Computed values

compound; space group; method; result
orthorhombic U2Fe3Si5; Ibam; DFT-r2SCAN; "elastic shear modulus 93.0 GPa; elastic modulus 225 GPa; Poisson's coefficient ν 0.21; crystallographic density Dx 8.67 g cm⁻³; bulk modulus 128 GPa; universal anisotropy index (5G_V/GR + KV/KR − 6) 0.10"
NaPtIrO6; P-31c; DFT-r2SCAN; mean atomic volume 13.0 Å³ per atom
rhombohedral CoFe5(PO4)6; R3; r2SCAN+U; "NV (300 K) 2.7e+20 cm^-3; spacing between the uppermost valence band and the next one of like spin 0.01 eV; ΔE to VB top of opposite spin 0.01 eV"
cubic HfFe4In; F-43m; DFT-r2SCAN; DOS at the Fermi level 1.06 per eV per atom
monoclinic C15H12Br2O; Cc; r2SCAN+rVV10; "⟨V_Bader⟩(C) 10.5 Å^3; ⟨V_Bader⟩(H) 6.3 Å^3; ⟨V_Bader⟩(O) 17.3 Å^3; ⟨V_Bader⟩(Br) 37.2 Å^3"
Sc6NbIn5; Cmmm; DFT-r2SCAN; mean interband ε″ (800–2500 nm) 30
monoclinic Bi3PS3; P2_1/m; r2SCAN+rVV10; "EFG tensor eigenvalue Vzz for P -1.75 ×10²¹ V/m²; P-site field-gradient asymmetry parameter 0.47"
monoclinic K3AlO3; C2/m; DFT-HSE06; theoretical energy band gap 4.60 eV